r2SCAN-D4//ωB97X-D3(BJ) gives the gas-phase ion-pair formation e⁻ + Hf(NCO)3 → Hf(NCO)2⁺ + NCO⁻ + e⁻ (remark: not checked against measurements) an E_th (thermochemical, 0 K) of 9.00 eV.
HSE06 ΔSCF on r2SCAN geometries predicts that a Sb atom occupying an Y lattice site in cubic Y2O3 [Ia-3, no. 206] (charge +2, on the Y site with 6 O at 2.28 Å, atom: Y with 6 O at 2.21 to 2.43 Å, 3.5 Å from the defect) (remark: such values missed their lab check, which had only other elements) has an Y 3d core-level shift relative to the same site in the perfect crystal of 0.75 eV and an Y 3d core-level binding energy shift relative to the average over Y sites in the perfect crystal of 0.73 eV.
r2SCAN-D4//ωB97X-D3(BJ) gives the gas-phase dissociative electron attachment e⁻ + MoBr2(CO)2 → MoBr(CO)2 + Br⁻ (remark: not checked against measurements; a ground state's spin is unsure) an E_th (thermochemical, 0 K) of 0.33 eV.
r2SCAN+rVV10 predicts that one H2O molecule in a-Al2SiO5 (at one cell's lowest site, centred 2.35 Å from the nearest atom of the undisturbed glass, closest contact H to O 1.55 Å) (remark: not checked against measurements; a learned potential made the glass; for the intact gas, which may also react with the glass) has an E(host + dissolved gas) − E(host) − E(free gas) of -1.25 eV and a change in zero-point energy on dissolution of 0.11 eV.
r2SCAN+rVV10 predicts that one Co atom on unsupported monolayer h-BN with a four-atom pore (one N and its three neighbours missing) (where it lands) (remark: this method missed its lab check) has a perpendicular distance from the mid-plane of the sheet of 0.03 angstrom.
rev-vdW-DF2 gives the reaction AlClI* → AlI* + Cl* on Al/Co-terminated CoAl(110) (remark: this method missed its lab check; a bond is so stretched that an adsorbate may be little more than its pieces; the barrier may be far too high, as the path may not begin at the reactant's lowest pose) an activation barrier relative to the adsorbed reactant of 1.00 eV.
PBE0-D3(BJ)//ωB97X-D3(BJ) predicts that the entrance-channel complex of the gas-phase ScCl3 + SiH2Cl2 → Sc(SiHCl2)Cl2 + HCl silylation (singlet) (remark: not checked against measurements) has a relative enthalpy ΔH at 298 K (isolated reactants taken as zero) of -66.8 kJ/mol.
HSE06 gives the complex formed by Ge at a substitutional site and the Co interstitial in diamond cubic Si (charge +1, spin 1, about C2v symmetry, nucleus: Si with 4 Si at 2.35 to 2.36 Å, 4.52 Å from the atom with the most spin, mean of 4 alike) (remark: the isotropic part lacks core polarization) an isotropic part of the ²⁹Si hyperfine tensor of -3.74 MHz and an axial spin-dipolar term b of the ²⁹Si A-tensor (A∥ = a_iso + 2b) of -0.51 MHz.
transition-state theory on HSE06-D3(BJ)//r2SCAN+rVV10 predicts that the reaction MoCl5 → MoCl4* + Cl* at a full inhibitor layer of hexafluoroacetylacetone (enol) (bound by Hhfac + OH* → C5HO2F6* + H2O; 2.7 per nm²) on a-Al2O3 with a surface OH coverage of 7.2 per nm² (1.11 nm² cell, gas at 10 Pa) (remark: not checked against measurements; a product has no bond to the surface, and might desorb; a surface atom is drawn up, over an unknown barrier; an unconfirmed saddle; one patch of a glass that a learned potential made; other bonds change too; the slab has a lower form; with estimated vibrations) has a log10 of the rate constant of the reverse reaction in s⁻¹ at 400 °C of -2.2.
HSE06 (relaxed in HSE06) predicts that H interstitial in amorphous In-Ga-Zn-O (In:Ga:Zn = 4:1:1) (174-atom sample no. 6, Fermi level at the conduction band minimum, against ½H2) (remark: a learned potential made the glass; the activation energy is too high, to judge by measurements) has a formation plus migration energy for long-range diffusion, from the lowest-energy site, charge state +1 of -0.04 eV.
ωB97M-V/SMD//B3LYP-D4 with no outer waters predicts that the reaction [Ge(OH)5]⁻ + HF ⇌ [GeF(OH)4]⁻ + H2O in aqueous solution (remark: not checked against measurements, and ωB97M-V/SMD's mean absolute error on binding constants is 8.1 log units) has a log K at 25 °C of 10.2 and a standard-state reaction Gibbs free energy (25 °C) of -58.5 kJ/mol.
rev-vdW-DF2 with HSE06 band edges predicts that the Na interstitial in WO3 [P2_1/c, no. 14] (with the pure elements as reservoirs) (remark: a lower state may be missing; not checked against measurements) has a ΔH_f (E_F = E_VBM + E_g/2) of -3.63 eV and a ground-state defect charge for E_F − E_V = E_g/2 of 1 e.